Computed values

1. amorphous InGaZnO4 generated with a cooling rate of 270 K/ps, Zn atom (bonded to 3 O; to 4 O without the defect; 3.58 Å from the defect) at an O vacancy holding one H (charge -1; as H on metal; the missing O was bonded to 2 In and 1 Zn; nearest metals In at 1.9 Å, In at 2.0 Å, In at 2.6 Å, Ga at 3.2 Å and Ga at 3.3 Å): r²SCAN (remark: not checked against measurements; a learned potential made the glass; metals trap two of the electrons, and in HSE06 such forms are almost never as stable as charge +1; includes a lasting rearrangement of the glass; without the cell's charged background, about 0.2 eV higher per unit of positive charge; with the core hole its sign may differ) initial-state Zn 1s binding-energy shift (relative to its element's mean in the defect-free film) 0.54 eV, initial-state Zn 1s binding-energy shift (relative to the same atom without the defect) 1.28 eV